Formula  Symmetry  System  Functional  Remark  Result
InSn2N  #194  on the lattice of Ti2InN  LAK  -  electronic DOS in a window of about ±0.2 eV centered on the Fermi energy 0.254 states/eV per atom
Mo2S3Se  -  sheet, +1% biaxial strain in its plane  SCAN  -  average electron effective mass 0.41 m_0
Ga2AlIn3P6  #157  -1% biaxial strain in the (0001) plane  PBEsol  -  average electron effective mass 0.12 m_0
Sc2CN  R-3m  -  RPBE  -  volume per atom 12.5 Å³ per atom
Ti4FeMgO8  #216  -  MACE-MPA-0 (machine-learned potential)  -  isotropic aggregate V_P 7.454 km/s; transverse sound velocity v_t of the polycrystalline aggregate 2.938 km/s; θ_D from elastic constants 440.8 K
Ni3Pd2CoFe2  #12  +0.8% biaxial strain in the (010) plane  PBEsol  doubtful  out-of-plane strain normal to (010) -0.498 %
hexagonal WSi2  #180  -  HSE06  -  calculated lowest direct band-gap energy E_dir 1.144 eV
Ni2Pd3VSiGe2  #6  +2.4% biaxial strain in the (001) plane  revPBE  -  total magnetic moment per atom 0.19 μ_B/atom